Computed values

tetragonal Sc₂ZrIn in No. 119 by DFT-PBEsol -> formation energy -0.3 eV per atom
rhombohedral Ca₂Y₂Au₃ in No. 166, neutral vacant yttrium site, 28-atom cell, chemical potentials of the pure elements by rVV10 (remark: doubtful: it includes the strain energy of another functional's geometry) -> formation energy 1.5 eV
hcp Ru in P63/mmc, As substituting for Ru, 1 in 36 by DFT-HSE06 -> density of states within about 0.4 eV of the Fermi level 0.629 states/eV per atom
CaTi2O4-type magnesium aluminate, carbon dopant on an oxygen site (next to 3 Al), x_C = 2.5% by DFT-PBEsol (remark: doubtful) -> computed widest gap near the Fermi level 2.296 eV
Au9In3Bi2Sb in R3 by DFT-PBEsol -> density of states within about 0.4 eV of the Fermi level 0.348 states/eV per atom
monoclinic SnPtS₂Se₂ in No. 8 by r2SCAN+D3(BJ) -> volume 23 Å³ per atom
monoclinic barium titanate in No. 12 by DD-r2SCANH -> computed widest gap near the Fermi level 6.506 eV, computed gap between filled and empty levels 6.506 eV; vs experiment: BaTiO3 (tetragonal, P4mm): band gap 3.2 eV (approximate)
rhombohedral Sr₅Mg in No. 155 by DFT-PBEsol -> lattice constant a 6.983 Å, lattice constant c 19.77 Å, density 2.759 g/cm³, mean distance to the nearest neighbour 3.997 Å, shortest distance between two atoms 3.967 Å
orthorhombic ordered In₀.₇₅Al₀.₂₅As₀.₂₅Sb₀.₇₅ in No. 25, germanium dopant on an aluminum site, substitution level 1/4 by DFT-r2SCAN (remark: doubtful) -> substitution energy 1.2 eV
trigonal molybdenum phosphide in No. 156, zirconium dopant on a molybdenum site, substitution level 1/18 by AM05 -> density of states within about 0.4 eV of the Fermi level 0.432 states/eV per atom
monoclinic ordered Pd₂NiSi₂.₅Ge₁.₅ in No. 8 by DFT-r2SCAN -> density of states within about 0.4 eV of the Fermi level 0.315 states/eV per atom
triclinic V₂Mo₁₃ in No. 2 by PET-OMAD-S (machine-learned potential) -> lowest optical phonon at the zone centre (negative if imaginary) 147.9 cm⁻¹
hexagonal SrMg₅ in No. 191, calcium dopant on a strontium site, substitution level 1/12 by DFT-r2SCAN -> substitution energy 0.2 eV
hexagonal calcium fluoride in No. 189, neutral vacant calcium site (site 2 of 2), supercell of 27 atoms, under fluorine-rich conditions by SevenNet-0 (machine-learned potential) (remark: doubtful: the cells may differ in a second way, such as a distortion that only some of them made, so their differences needn't come from the stated change) -> formation energy 0.7 eV
hexagonal Ti₆TaSiC₄ in No. 187, neutral vacant tantalum site, 48-atom cell, chemical potentials of the pure elements by DFT-PBEsol -> formation energy 2.4 eV
orthorhombic Co₅PtAl₆ in No. 65, neutral vacant cobalt site (site 2 of 3), supercell of 36 atoms by PBEsol+DMFT -> largest lasting moment of a d shell in the paramagnet 0.285 μB, largest instantaneous moment of a d shell 1.352 μB
tetragonal TaRh₂Ga in No. 123 by PET-MAD-S 1.6 (machine-learned potential) -> lowest optical phonon at the zone centre (negative if imaginary) 105.4 cm⁻¹
tetragonal calcium tungstate in No. 88, magnesium dopant on a tungsten site, substitution level 1/8 by r2SCAN+D3(BJ) -> net spin moment of the cell 4 μB, largest spin moment on one atom 0.803 μB
orthorhombic Ba₂Au₂Sn in No. 71 by DFT-HSE06 -> computed band gap 0.0 eV
tetragonal ZrTa₂N in No. 129, boron dopant on a nitrogen site, substitution level 1/8 by DFT-r2SCAN -> density of states within about 0.4 eV of the Fermi level 0.617 states/eV per atom
tetragonal Mn₃Au₄ in No. 139 by PET-OMat-S (machine-learned potential) (remark: not the ground state) -> lowest optical phonon at the zone centre (negative if imaginary) 54.61 cm⁻¹
monoclinic Mg₃Cd₃S₅Se in No. 6, neutral vacant cadmium site (next to 3 S and 1 Se), supercell of 24 atoms by DFT-r2SCAN -> mean outward shift of the defect site's first shell of neighbours -0.026 Å, largest shift of a host atom 0.080 Å
VMoSi, (101̄0)-oriented film, around 12 Å in thickness, indices relative to the ordered structure's axes, outermost V exchanged for Zr by DFT-r2SCAN -> computed band gap 0.0 eV
monoclinic MnGe₂Cl₆ in No. 12, neutral vacant chlorine site (1-fold site), supercell of 27 atoms by rev-vdW-DF2 -> net spin moment of the cell 14 μB, largest spin moment on one atom 4.241 μB
monoclinic Sb₆S₄Te₅ in No. 8 by r2SCAN+D3(BJ) (remark: doubtful: the result may have an error that comes from the set-up or the analysis) -> electron effective mass 0.20 electron masses
TiRhAs, (110) film, about 8 Å thick (on the ordered crystal's own axes) by WC -> electron affinity 3.8 eV
tetragonal BaPtGe₃ in No. 107, copper dopant on a platinum site, substitution level 1/5 by PET-OMat-S (machine-learned potential) -> substitution energy 1.5 eV
CaCuBi, (110)-oriented film, roughly 9 angstroms thick by DFT-r2SCAN -> electron affinity 3.1 eV
ScZr7 in Immm by PET-OMAD-S (machine-learned potential) -> shear modulus (Hill average) 28.30 GPa, Young's modulus (Hill average) 76.00 GPa, Poisson's ratio (Hill average) 0.343, longitudinal speed of sound in a polycrystal 4.329 km/s, transverse speed of sound in a polycrystal 2.117 km/s, elastic Debye temperature 250.9 K
tetragonal ZrNi₂In₅ (100) surface in No. 139, 6.5-Å-thick slab by DFT-HSE06 -> density of states within about 0.2 eV of the Fermi level 0.413 states/eV per atom
orthorhombic InAl₂P₂Sb in No. 44 by PET-OMat-S (machine-learned potential) -> bulk modulus 61 GPa
VMoMnFeAl in R3m, neutral V-on-Al antisite, 35-atom cell by HSE12 -> density of states within about 0.4 eV of the Fermi level 0.349 states/eV per atom